{"compound": "rock-salt lead sulfide(110) surface", "system": "thickness t = 8.5 Å", "method": "WC", "VBM depth below vacuum [eV]": 4.57, "measured": "PbS (Fm-3m): ionisation energy 5 eV (photoemission threshold)"}
{"compound": "TiSnO4(010) surface", "space_group": "Cmmm", "system": "thickness t = 6.7 Å", "method": "DFT-LDA", "VBM depth below vacuum [eV]": 7.82}